formula & symmetry & case & method & remark & substitution energy E_sub [eV] \\
\hline
ReRu3 & P63/mmc & Mo substituting for Re, 1 in 6 & r2SCAN+rVV10 & doubtful: it includes the strain energy of another functional's geometry & 0.1 \\
HfNbS4 & P2/m & Sb(Nb), 1 out of 4 & PBE+D3(BJ) & - & 2.5 \\
CuTi2S4 & I4_1/amd & Zn(Cu), 1 out of 4 & LDA & doubtful: it includes the strain energy of another functional's geometry & -0.4 \\
TaMoSe4 & P-6m2 & S substituting for Se (next to 3 Mo), 1 in 16 & LDA & doubtful: it includes the strain energy of another functional's geometry & -0.7 \\
Zr3Ta3Mo2Si4 & Amm2 & W(Mo) (next to 1 Mo, 4 Si, 6 Ta and 4 Zr), 1 out of 4 & PET-OMat-S (machine-learned potential) & - & 0.2 \\
YLuTa2O8 & P2 & Ti(Ta) (site 2 of 2), 1 out of 4 & MACE-MPA-0 (machine-learned potential) & - & 1.5 \\
3R-InSe & - & Sn(In) (site 1 of 2), 1 out of 14 & PBE+D3(BJ) & - & 1.1 \\
ScBi2GaO6 & R3 & Pb substituting for Bi (site 1 of 2), 1 in 8 & LDA & doubtful: it includes the strain energy of another functional's geometry & 0.9 \\